Calculated properties

Within r²SCAN, PtCu2 intermetallic (space group I41/amd) is found to have a CIELAB lightness L* of 84, a CIELAB red-green coordinate a* of 0.00, a b* coordinate in CIELAB colour space of 5 and a CIELAB chroma C* of 5.
Within r²SCAN, D023-ZrGa3 is found to have a CIELAB lightness L* of 83, a CIELAB red-green coordinate a* of -2, a b* coordinate in CIELAB colour space of 0.00 and a CIELAB chroma C* of 2.
Ca2Cu3AgGa4 intermetallic (space group P-4m2) was studied in r²SCAN, where its CIELAB lightness L* equals 90, its CIELAB red-green coordinate a* equals -2, its b* coordinate in CIELAB colour space equals 7 and its CIELAB chroma C* equals 7.
Ba2Pd2Zn3 intermetallic (space group C2/m) was studied in r²SCAN, where its CIELAB lightness L* equals 78, its CIELAB red-green coordinate a* equals 1, its b* coordinate in CIELAB colour space equals 9 and its CIELAB chroma C* equals 9.
Within r²SCAN, lanthanum indium silicide (La3In4Si) (space group I4/mcm) is found to have a CIELAB lightness L* of 76, a CIELAB red-green coordinate a* of -1, a b* coordinate in CIELAB colour space of -1 and a CIELAB chroma C* of 1.
Within r²SCAN, iron carbide (Fe2C) (space group P-31m) is found to have a CIELAB lightness L* of 76, a CIELAB red-green coordinate a* of 3, a b* coordinate in CIELAB colour space of 1 and a CIELAB chroma C* of 3.
Sc2Ni2Si (space group C2/c) was studied in r²SCAN, where its CIELAB lightness L* equals 75, its CIELAB red-green coordinate a* equals 3, its b* coordinate in CIELAB colour space equals 1 and its CIELAB chroma C* equals 3.
Ba2AuAl3 intermetallic (space group Fmmm) was studied in r²SCAN, where its CIELAB lightness L* equals 72, its CIELAB red-green coordinate a* equals 12, its b* coordinate in CIELAB colour space equals 9 and its CIELAB chroma C* equals 15.
Mg16InAl12 intermetallic (space group I-43m) was studied in r²SCAN, where its CIELAB lightness L* equals 94, its CIELAB red-green coordinate a* equals 0.00, its b* coordinate in CIELAB colour space equals 0.00 and its CIELAB chroma C* equals 0.00.
Within r²SCAN, Ca2LaSiN (space group P4/mmm) is found to have a CIELAB lightness L* of 66, a CIELAB red-green coordinate a* of 0.00, a b* coordinate in CIELAB colour space of -3 and a CIELAB chroma C* of 3.
Within r²SCAN, Mo (space group Im-3m) is found to have a CIELAB lightness L* of 82, a CIELAB red-green coordinate a* of -1, a b* coordinate in CIELAB colour space of 0.00 and a CIELAB chroma C* of 1.
Within r²SCAN, LaPtZnGe2 (space group P4/nmm) is found to have a CIELAB lightness L* of 77, a CIELAB red-green coordinate a* of -1, a b* coordinate in CIELAB colour space of 0.00 and a CIELAB chroma C* of 2.
Within r²SCAN+rVV10, ordered YSb0.5P0.5 (space group R-3m) is found to have a CIELAB lightness L* of 65, a CIELAB red-green coordinate a* of 3, a b* coordinate in CIELAB colour space of -1 and a CIELAB chroma C* of 3.
Within r²SCAN, MgPdPtAl intermetallic (space group F-43m) is found to have a CIELAB lightness L* of 82, a CIELAB red-green coordinate a* of 1, a b* coordinate in CIELAB colour space of 27 and a CIELAB chroma C* of 27.
Within r²SCAN, Cr4RhPd intermetallic (space group F-43m) is found to have a CIELAB lightness L* of 81, a CIELAB red-green coordinate a* of 0.00, a b* coordinate in CIELAB colour space of 1 and a CIELAB chroma C* of 1.
CaPtZn2 intermetallic (space group Cmcm) was studied in r²SCAN, where its CIELAB lightness L* equals 84, its CIELAB red-green coordinate a* equals -2, its b* coordinate in CIELAB colour space equals 8 and its CIELAB chroma C* equals 8.
Within r²SCAN, Y2Pd5Cu intermetallic (space group Pbam) is found to have a CIELAB lightness L* of 78, a CIELAB red-green coordinate a* of 0.00, a b* coordinate in CIELAB colour space of -3 and a CIELAB chroma C* of 3.
Within r²SCAN, EuPb intermetallic (space group P4/mmm) is found to have a CIELAB lightness L* of 78, a CIELAB red-green coordinate a* of 0.00, a b* coordinate in CIELAB colour space of 7 and a CIELAB chroma C* of 7.
Within r²SCAN, tantalum zinc carbide (Ta2ZnC) (space group P63/mmc) is found to have a CIELAB lightness L* of 77, a CIELAB red-green coordinate a* of 0.00, a b* coordinate in CIELAB colour space of 10 and a CIELAB chroma C* of 10.
ZrIn intermetallic (space group P4/mmm) was studied in r²SCAN, where its CIELAB lightness L* equals 73, its CIELAB red-green coordinate a* equals 4, its b* coordinate in CIELAB colour space equals 0.00 and its CIELAB chroma C* equals 4.
LaHfNbN3 (space group P21/m) was studied in r²SCAN, where its CIELAB lightness L* equals 65, its CIELAB red-green coordinate a* equals 2, its b* coordinate in CIELAB colour space equals -2 and its CIELAB chroma C* equals 3.
Y3Sc intermetallic (space group P63/mmc) was studied in r²SCAN, where its CIELAB lightness L* equals 78, its CIELAB red-green coordinate a* equals 3, its b* coordinate in CIELAB colour space equals -3 and its CIELAB chroma C* equals 4.
YCuAl intermetallic (space group P-62m) was studied in r²SCAN, where its CIELAB lightness L* equals 78, its CIELAB red-green coordinate a* equals 2, its b* coordinate in CIELAB colour space equals 2 and its CIELAB chroma C* equals 2.
Within r²SCAN, strontium palladium gallium germanide (SrPdGaGe2) (space group I-4m2) is found to have a CIELAB lightness L* of 78, a CIELAB red-green coordinate a* of -1, a b* coordinate in CIELAB colour space of 2 and a CIELAB chroma C* of 2.